First-principles data

CuCrSe2 (R3m) (at 15 GPa) was studied in PBEsol+DMFT, where its maximum long-time d-shell magnetic moment in the paramagnetic phase equals 3.039 μ_B and its maximum short-time (τ = 0) d-shell moment equals 3.297 μ_B.

MgMn5SSe5 (Cm) (keeping the Ca5MgSSe5 lattice) was studied in PBEsol+DMFT, where its maximum long-time d-shell magnetic moment in the paramagnetic phase equals 4.856 μ_B and its maximum short-time (τ = 0) d-shell moment equals 4.871 μ_B.

FePTe (P21/c) was studied in PBEsol+DMFT, where its maximum long-time d-shell magnetic moment in the paramagnetic phase equals 0.000 μ_B and its maximum short-time (τ = 0) d-shell moment equals 1.574 μ_B.

Within PBEsol+DMFT, LaCoBN (P4/nmm) is found to have a maximum long-time d-shell magnetic moment in the paramagnetic phase of 0.086 μ_B, a maximum short-time (τ = 0) d-shell moment of 1.406 μ_B and a m*/m_band of 1.203.

ordered Zr0.5Ti0.5S2 (P2/m) was studied in PBEsol+DMFT, where its maximum long-time d-shell magnetic moment in the paramagnetic phase equals 0.019 μ_B and its maximum short-time (τ = 0) d-shell moment equals 1.427 μ_B.

Lu2Pd2PBiO2 (P4mm) (keeping the La2Pd2PBiO2 lattice) was studied in PBEsol+DMFT, where its maximum long-time d-shell magnetic moment in the paramagnetic phase equals 0.037 μ_B, its maximum short-time (τ = 0) d-shell moment equals 0.769 μ_B and its m*/m_band equals 1.021.

TiMo5 (Cmmm) (on the lattice of VMo5) was studied in PBEsol+DMFT, where its maximum long-time d-shell magnetic moment in the paramagnetic phase equals 0.024 μ_B, its maximum short-time (τ = 0) d-shell moment equals 1.746 μ_B and its m*/m_band equals 1.098.

WC-type NbN was studied in PBEsol+DMFT, where its maximum long-time d-shell magnetic moment in the paramagnetic phase equals 0.028 μ_B and its maximum short-time (τ = 0) d-shell moment equals 1.568 μ_B.

Within PBEsol+DMFT, MnPd2In (Fm-3m) (at 5 GPa) is found to have a maximum long-time d-shell magnetic moment in the paramagnetic phase of 3.973 μ_B and a maximum short-time (τ = 0) d-shell moment of 4.055 μ_B.

Within PBEsol+DMFT, Mn3AuN (P-4m2) is found to have a maximum long-time d-shell magnetic moment in the paramagnetic phase of 3.153 μ_B and a maximum short-time (τ = 0) d-shell moment of 3.405 μ_B.

NiZn3 (I4/mmm) was studied in PBEsol+DMFT, where its maximum long-time d-shell magnetic moment in the paramagnetic phase equals 0.014 μ_B, its maximum short-time (τ = 0) d-shell moment equals 0.871 μ_B and its m*/m_band equals 1.111.

TiTa4 (R-3m) was studied in PBEsol+DMFT, where its maximum long-time d-shell magnetic moment in the paramagnetic phase equals 0.225 μ_B, its maximum short-time (τ = 0) d-shell moment equals 1.618 μ_B and its m*/m_band equals 1.058.

Within PBEsol+DMFT, NiHfN2 (I41/amd) (remark: not the ground state) is found to have a maximum long-time d-shell magnetic moment in the paramagnetic phase of 1.735 μ_B and a maximum short-time (τ = 0) d-shell moment of 1.833 μ_B.

Within PBEsol+DMFT, Mg2RuInGa2 (C2/m) is found to have a maximum long-time d-shell magnetic moment in the paramagnetic phase of 0.117 μ_B, a maximum short-time (τ = 0) d-shell moment of 1.391 μ_B and a m*/m_band of 1.093.

Within PBEsol+DMFT, FeAl2 (Fddd) is found to have a maximum long-time d-shell magnetic moment in the paramagnetic phase of 0.090 μ_B and a maximum short-time (τ = 0) d-shell moment of 1.675 μ_B.

half-Heusler HfPdSn was studied in PBEsol+DMFT, where its maximum long-time d-shell magnetic moment in the paramagnetic phase equals 0.000 μ_B and its maximum short-time (τ = 0) d-shell moment equals 0.812 μ_B.